ZrO2:Ce (Pca2₁, Ce on 6.25% of cation sites), -1% biaxial strain relative to the polar phase's (001) plane, lowest-energy orientation for this phase, one Zr30Ce2O64 SQS cell | r2SCAN+rVV10 | effective coordination number of Ce: 6.7 | mean bond length of Ce: 2.258 Å | effective coordination number of Zr: 6.8 | mean bond length of Zr: 2.141 Å | effective coordination number of O: 3.4 | mean bond length of O: 2.145 Å
tetragonal (P42/nmc) HfO2 with Ce on 6.25% of the cation sites, clamped to the polar phase's (001) plane at -1% biaxial strain, in its own lowest orientation, one quasi-random Hf30Ce2O64 cell | r2SCAN+rVV10 | effective coordination number of Ce: 7.6 | mean bond length of Ce: 2.284 Å | effective coordination number of Hf: 6.7 | mean bond length of Hf: 2.136 Å | effective coordination number of O: 3.3 | mean bond length of O: 2.145 Å